formula; space group; system; method; remark; result
nickel monosilicide; Pnma; substitutional sulfur on the silicon site (S_{Si}); RPBE; not checked against measurements; "E_f − E_f,min for S sites, Ni-rich limit bounded by zero native defect formation energy 0.00 eV; E_f − E_f,min for S sites, Si-rich limit bounded by zero native defect formation energy 0.52 eV; defect formation energy relative to the lowest-energy S site, with chemical potentials halfway between their extremes 0.00 eV"
cobalt monosilicide; P2₁3; S substituting for Co in an off-center position; r2SCAN meta-GGA; not checked against measurements; "E_f − E_f,min for S sites, Co-rich limit bounded by zero native defect formation energy 4.51 eV; E_f − E_f,min for S sites, Si-rich limit bounded by zero native defect formation energy 1.15 eV; defect formation energy relative to the lowest-energy S site, with chemical potentials halfway between their extremes 2.83 eV"